DFT results

β-gallium(II) sulfide in P63/mmc, hexagonal, neutral missing S atom, S-rich regime / r2SCAN+rVV10 / formation energy: 3.21 eV
LaAg2 in Imma, orthorhombic, neutral missing La atom, La-rich regime / r2SCAN / formation energy: 2.45 eV
half-Heusler ScNiBi in F-43m, neutral Ni vacancy, Ni-rich / r2SCAN / formation energy: 0.74 eV
magnesium nitride in Ia-3, cubic, neutral missing N atom, N-rich regime / r2SCAN+rVV10 / formation energy: 3.97 eV
Ca3Sn2O7 in Cmc21, orthorhombic, neutral missing O atom, O-rich regime / r2SCAN0 / formation energy: 5.05 eV
HfGeSe3 in Pnma, orthorhombic, neutral missing Ge atom, Ge-rich regime / r2SCAN+rVV10 / formation energy: 1.69 eV
SrAuIn in Pnma, neutral Au vacancy, Au-rich / r2SCAN / formation energy: 1.74 eV
Ga3SiCN3 in Pm, neutral Ga vacancy, Ga-rich / r2SCAN / formation energy: 6.60 eV